Computed values

## 211 MAX phase Hf2AlC
PET-OMat-S (machine-learned potential) results
isotropic shear modulus μ (Hill approximation): 98.08 GPa
aggregate Young's modulus Y (VRH): 237.8 GPa
single-crystal elastic constant C11: 272.2 GPa
single-crystal elastic constant C12: 66.64 GPa
single-crystal elastic constant C13: 74.28 GPa
single-crystal elastic constant C33: 264.7 GPa

## tetragonal Mg3PtPd2 (P4/mmm)
PBEsol results
isotropic shear modulus μ (Hill approximation): 51.26 GPa
aggregate Young's modulus Y (VRH): 133.9 GPa
single-crystal elastic constant C11: 189.3 GPa
single-crystal elastic constant C12: 60.90 GPa
single-crystal elastic constant C13: 101.2 GPa
single-crystal elastic constant C33: 134.2 GPa

## CsK2Bi (Fm-3m)
PET-OMAD-S (machine-learned potential) results
isotropic shear modulus μ (Hill approximation): 7.81 GPa
aggregate Young's modulus Y (VRH): 19.24 GPa
single-crystal elastic constant C11: 18.81 GPa
single-crystal elastic constant C12: 8.56 GPa
single-crystal elastic constant C44: 10.36 GPa
Voigt-Reuss-Hill Poisson ratio ν_VRH: 0.232

## orthorhombic K2AuAs (Cmcm)
PET-MAD-S 1.6 (machine-learned potential) results
isotropic shear modulus μ (Hill approximation): 10.57 GPa
aggregate Young's modulus Y (VRH): 27.46 GPa
Voigt-Reuss-Hill Poisson ratio ν_VRH: 0.299
longitudinal wave speed cL in a polycrystal: 2.733 km/s
S-wave velocity of the polycrystalline material: 1.464 km/s
Debye temperature from elastic wave velocities: 157.6 K

## trigonal MgCdZn4Te6 (P3m1)
PET-OMAD-S (machine-learned potential) results
isotropic shear modulus μ (Hill approximation): 18.49 GPa
aggregate Young's modulus Y (VRH): 48.65 GPa
single-crystal elastic constant C11: 68.90 GPa
single-crystal elastic constant C12: 33.83 GPa
single-crystal elastic constant C13: 25.87 GPa
single-crystal elastic constant C33: 87.46 GPa

## monoclinic NaAlS2 (C2/c)
PBEsol results
isotropic shear modulus μ (Hill approximation): 15.36 GPa
aggregate Young's modulus Y (VRH): 37.95 GPa
Voigt-Reuss-Hill Poisson ratio ν_VRH: 0.235
longitudinal wave speed cL in a polycrystal: 4.468 km/s
S-wave velocity of the polycrystalline material: 2.630 km/s

## monoclinic Ca2Ga3Al (Cm)
MACE-MPA-0 (machine-learned potential) results
isotropic shear modulus μ (Hill approximation): 33.46 GPa
aggregate Young's modulus Y (VRH): 80.70 GPa
Voigt-Reuss-Hill Poisson ratio ν_VRH: 0.206
longitudinal wave speed cL in a polycrystal: 4.754 km/s
S-wave velocity of the polycrystalline material: 2.893 km/s
Debye temperature from elastic wave velocities: 340.1 K

## MgNbPt2 (P4/mmm)
PET-OMat-S (machine-learned potential) results
isotropic shear modulus μ (Hill approximation): 85.11 GPa
aggregate Young's modulus Y (VRH): 216.4 GPa
single-crystal elastic constant C11: 290.3 GPa
single-crystal elastic constant C12: 70.10 GPa
single-crystal elastic constant C13: 118.7 GPa
single-crystal elastic constant C33: 226.0 GPa

## CrSnS2 (R-3m)
MACE-MPA-0 (machine-learned potential) results
remark: not the ground state
isotropic shear modulus μ (Hill approximation): 10.39 GPa
aggregate Young's modulus Y (VRH): 29.23 GPa
single-crystal elastic constant C11: 83.33 GPa
single-crystal elastic constant C12: 41.84 GPa
single-crystal elastic constant C13: 25.92 GPa
single-crystal elastic constant C33: 117.8 GPa

## triclinic Au2InAlS2Se2 (P1)
PBEsol results
isotropic shear modulus μ (Hill approximation): 14.69 GPa
aggregate Young's modulus Y (VRH): 38.51 GPa
Voigt-Reuss-Hill Poisson ratio ν_VRH: 0.311
longitudinal wave speed cL in a polycrystal: 2.805 km/s
S-wave velocity of the polycrystalline material: 1.470 km/s

## tetragonal RhNiCu (P4mm)
SevenNet-0 (machine-learned potential) results
isotropic shear modulus μ (Hill approximation): 51.42 GPa
aggregate Young's modulus Y (VRH): 140.7 GPa
single-crystal elastic constant C11: 274.6 GPa
single-crystal elastic constant C12: 139.6 GPa
single-crystal elastic constant C13: 162.7 GPa
single-crystal elastic constant C33: 172.4 GPa

## rhombohedral VMoF6 (R-3)
MACE-MPA-0 (machine-learned potential) results
isotropic shear modulus μ (Hill approximation): 29.34 GPa
aggregate Young's modulus Y (VRH): 72.00 GPa
single-crystal elastic constant C11: 75.39 GPa
single-crystal elastic constant C12: 7.63 GPa
single-crystal elastic constant C13: 40.95 GPa
single-crystal elastic constant C33: 87.70 GPa

## trigonal AlGeO3 (P-31m)
PET-MAD-S 1.6 (machine-learned potential) results
isotropic shear modulus μ (Hill approximation): 70.51 GPa
aggregate Young's modulus Y (VRH): 180.0 GPa
single-crystal elastic constant C11: 314.4 GPa
single-crystal elastic constant C12: 85.34 GPa
single-crystal elastic constant C13: 64.17 GPa
single-crystal elastic constant C33: 191.9 GPa

## tetragonal LiSrSb (P4/nmm)
PBEsol results
isotropic shear modulus μ (Hill approximation): 25.35 GPa
aggregate Young's modulus Y (VRH): 61.55 GPa
single-crystal elastic constant C11: 77.49 GPa
single-crystal elastic constant C12: 14.18 GPa
single-crystal elastic constant C13: 24.01 GPa

## trigonal CaAs2O6 (P-31m)
PBEsol results
isotropic shear modulus μ (Hill approximation): 66.28 GPa
aggregate Young's modulus Y (VRH): 168.9 GPa
single-crystal elastic constant C11: 300.6 GPa
single-crystal elastic constant C12: 120.2 GPa
single-crystal elastic constant C13: 58.15 GPa

## hexagonal Sc3AlO (P6_3/mmc)
MACE-MPA-0 (machine-learned potential) results
isotropic shear modulus μ (Hill approximation): 52.85 GPa
aggregate Young's modulus Y (VRH): 131.3 GPa
single-crystal elastic constant C11: 171.0 GPa
single-crystal elastic constant C12: 43.40 GPa
single-crystal elastic constant C13: 38.60 GPa
single-crystal elastic constant C33: 181.4 GPa

## Cs3SO4Cl (P-43m)
SevenNet-0 (machine-learned potential) results
isotropic shear modulus μ (Hill approximation): 9.19 GPa
aggregate Young's modulus Y (VRH): 24.95 GPa
single-crystal elastic constant C11: 57.66 GPa
single-crystal elastic constant C12: 14.93 GPa
single-crystal elastic constant C44: 4.80 GPa
Voigt-Reuss-Hill Poisson ratio ν_VRH: 0.357

## orthorhombic CsRbLi4P2 (Pmm2)
rVV10+SOC results
isotropic shear modulus μ (Hill approximation): 12.49 GPa
aggregate Young's modulus Y (VRH): 31.55 GPa
highest zone-center phonon frequency of the computed cell: 455.6 cm-1
Voigt-Reuss-Hill Poisson ratio ν_VRH: 0.263
longitudinal wave speed cL in a polycrystal: 3.832 km/s
S-wave velocity of the polycrystalline material: 2.173 km/s

## Ca2ZnO3 (C2/m)
rigid-ion Morse (force field) results
isotropic shear modulus μ (Hill approximation): 62.71 GPa
aggregate Young's modulus Y (VRH): 161.8 GPa
Voigt-Reuss-Hill Poisson ratio ν_VRH: 0.290
longitudinal wave speed cL in a polycrystal: 6.932 km/s
S-wave velocity of the polycrystalline material: 3.767 km/s
Debye temperature from elastic wave velocities: 544.7 K

## triclinic Cu2CdSnS2TeSe (P1)
PBEsol results
isotropic shear modulus μ (Hill approximation): 22.40 GPa
aggregate Young's modulus Y (VRH): 60.22 GPa
highest zone-center phonon frequency of the computed cell: 311.2 cm-1
formation energy referenced to the C2 phases of Cu2CdSnS2Se2 and Cu2CdSnS2Te2: 5.634 meV per atom
Voigt-Reuss-Hill Poisson ratio ν_VRH: 0.344
longitudinal wave speed cL in a polycrystal: 4.117 km/s

## orthorhombic CaLaPd6Au4 (Immm)
MACE-MPA-0 (machine-learned potential) results
isotropic shear modulus μ (Hill approximation): 41.99 GPa
aggregate Young's modulus Y (VRH): 111.5 GPa
Voigt-Reuss-Hill Poisson ratio ν_VRH: 0.327
longitudinal wave speed cL in a polycrystal: 3.818 km/s
S-wave velocity of the polycrystalline material: 1.934 km/s
Debye temperature from elastic wave velocities: 238.6 K

## CsKLiSb (R3m)
PBEsol results
isotropic shear modulus μ (Hill approximation): 5.06 GPa
aggregate Young's modulus Y (VRH): 12.45 GPa
single-crystal elastic constant C11: 27.25 GPa
single-crystal elastic constant C12: 6.75 GPa
single-crystal elastic constant C13: 4.39 GPa

## Cd2AgAu5 (I4/mmm)
PET-OMAD-S (machine-learned potential) results
isotropic shear modulus μ (Hill approximation): 23.02 GPa
aggregate Young's modulus Y (VRH): 65.12 GPa
single-crystal elastic constant C11: 156.7 GPa
single-crystal elastic constant C12: 106.4 GPa
single-crystal elastic constant C13: 115.4 GPa
single-crystal elastic constant C33: 152.1 GPa

## tetragonal CsNa2SbO4 (I-42m)
SevenNet-0+D3(BJ) (machine-learned potential) results
isotropic shear modulus μ (Hill approximation): 17.26 GPa
aggregate Young's modulus Y (VRH): 44.83 GPa
single-crystal elastic constant C11: 73.86 GPa
single-crystal elastic constant C12: 29.74 GPa
single-crystal elastic constant C13: 24.20 GPa
single-crystal elastic constant C33: 43.72 GPa

## hexagonal Sc2SeTe (P6_3/mmc)
MACE-MPA-0 (machine-learned potential) results
isotropic shear modulus μ (Hill approximation): 33.25 GPa
aggregate Young's modulus Y (VRH): 85.60 GPa
single-crystal elastic constant C11: 96.21 GPa
single-crystal elastic constant C12: 35.32 GPa
single-crystal elastic constant C13: 62.50 GPa
single-crystal elastic constant C33: 103.6 GPa

## cubic platinum diselenide (PtSe2) (Fd-3m)
PET-OMAD-S (machine-learned potential) results
isotropic shear modulus μ (Hill approximation): 18.92 GPa
aggregate Young's modulus Y (VRH): 48.03 GPa
single-crystal elastic constant C11: 56.68 GPa
single-crystal elastic constant C12: 23.75 GPa
single-crystal elastic constant C44: 20.75 GPa
Voigt-Reuss-Hill Poisson ratio ν_VRH: 0.270

## tetragonal Mg5S3Se2 (I-4m2)
PET-OMat-S (machine-learned potential) results
isotropic shear modulus μ (Hill approximation): 17.24 GPa
aggregate Young's modulus Y (VRH): 46.39 GPa
single-crystal elastic constant C11: 78.54 GPa
single-crystal elastic constant C12: 28.38 GPa
single-crystal elastic constant C13: 43.32 GPa
single-crystal elastic constant C33: 62.66 GPa

## tetragonal YTi2Rh3 (P4/mmm)
PET-OMat-S (machine-learned potential) results
isotropic shear modulus μ (Hill approximation): 46.62 GPa
aggregate Young's modulus Y (VRH): 125.8 GPa
single-crystal elastic constant C11: 191.8 GPa
single-crystal elastic constant C12: 108.5 GPa
single-crystal elastic constant C13: 108.2 GPa
single-crystal elastic constant C33: 224.2 GPa

## triclinic Cu2TeI3Br3 (P1)
PET-OMat-S+D3(BJ) (machine-learned potential) results
isotropic shear modulus μ (Hill approximation): 8.78 GPa
aggregate Young's modulus Y (VRH): 22.72 GPa
highest zone-center phonon frequency of the computed cell: 202.7 cm-1
formation energy referenced to the R-3 phases of Cu2TeBr6 and Cu2TeI6: 2.407 meV per atom
Voigt-Reuss-Hill Poisson ratio ν_VRH: 0.294

## trigonal TiSi2C3 (P3m1)
MACE-MPA-0 (machine-learned potential) results
isotropic shear modulus μ (Hill approximation): 94.87 GPa
aggregate Young's modulus Y (VRH): 242.1 GPa
single-crystal elastic constant C11: 347.5 GPa
single-crystal elastic constant C12: 136.7 GPa
single-crystal elastic constant C13: 84.29 GPa
single-crystal elastic constant C33: 321.3 GPa

## orthorhombic CoBiSe (Pmn2_1)
HSE06 results
isotropic shear modulus μ (Hill approximation): 68.65 GPa
aggregate Young's modulus Y (VRH): 166.8 GPa
Voigt-Reuss-Hill Poisson ratio ν_VRH: 0.215
longitudinal wave speed cL in a polycrystal: 4.396 km/s
S-wave velocity of the polycrystalline material: 2.649 km/s
Debye temperature from elastic wave velocities: 323.3 K

## Zn3Au4Sn (Im-3m)
PET-OMat-S (machine-learned potential) results
remark: doubtful: the cell is unstable against strain in DFT
isotropic shear modulus μ (Hill approximation): 6.33 GPa
aggregate Young's modulus Y (VRH): 18.53 GPa
single-crystal elastic constant C11: 89.27 GPa
single-crystal elastic constant C12: 84.91 GPa
single-crystal elastic constant C44: 12.45 GPa
Voigt-Reuss-Hill Poisson ratio ν_VRH: 0.464